According to TM, a neutral Pd-on-Fe antisite defect in a sheet of FeO₆Pd₂ (36-atom cell) (remark: doubtful) has an ionization energy of 7.21 eV. At the TM level, an atomically thin sheet of FI₂KSn (P2₁/m, no. 11) (2 layers) shows an ionization energy of 5.59 eV. At the r²SCAN level, the β-bismuth iron oxide (100) surface (Pnma, no. 62) (11.1 Å film) (remark: not the ground state) shows an ionization energy of 5.33 eV. According to r²SCAN, the α-gallium(III) fluoride (101̄0) surface (7.2 Å film) has an ionization energy of 10.10 eV.